First-principles data

cubic GaTi4Se4S4 (F-43m) by r2SCAN shifted to the HSE06 gap -> n(0) 3.36, high-frequency dielectric constant 11.3, n(589 nm) 3.31, direct optical absorption onset E_onset at 1 μm⁻¹ 1.26 eV, computed optical absorption onset relative to Eg 0.34 eV, direct optical absorption onset E_onset at 10 μm⁻¹ 1.36 eV
Na2PdP (Cmcm) by r²SCAN -> number of electrons in occupied 4d states per Pd atom 9.3, Pd 4d-band center vs. EF (occupied states) -2.66 eV, number of electrons in occupied 3p states per P atom 4.2, P 3p-band center vs. EF (occupied states) -2.12 eV
K3Li3As2 (R-3m) by r2SCAN+rVV10 shifted to the HSE06 gap -> n(0) 2.41, high-frequency dielectric constant 5.79, n(589 nm) 2.97, long-wavelength birefringence 0.067, double refraction for 589 nm light 0.170, direct optical absorption onset E_onset at 1 μm⁻¹ 1.83 eV
tetragonal TiPt6Zn (P4/mmm) by r²SCAN -> L* 84, CIELAB a* -5, yellowness (b*) -3, chroma (C*ab) 5
Ca2RhAuN (P4/mmm) by r²SCAN -> visible light transmittance of a 10 nm film 32 %, energy width ΔE of the hyperbolic window 0.39 eV, average interband ε₂ between 800 and 2500 nm 13
orthorhombic Zr2ZnAs (Amm2) by r²SCAN -> unscreened plasma energy of the conduction electrons 3.67 eV, minimum unscreened plasma energy over polarizations 3.12 eV, energy of the lowest plasmon mode 17.43 eV, solar-weighted absorptance of an optically thick sample 51 %, visible light transmittance of a 10 nm film 33 %, energy width ΔE of the hyperbolic window 0.00 eV
monoclinic MnTa2Te6 (C2/m) by r2SCAN+rVV10 -> absolute local spin moment on Mn including SOC 3.53 Bohr magnetons
TiNiRhSn (I-4m2) by r²SCAN -> imaginary part of the dielectric constant due to interband transitions at 3 eV 22, imaginary part of the dielectric constant due to interband transitions at 5 eV 8.5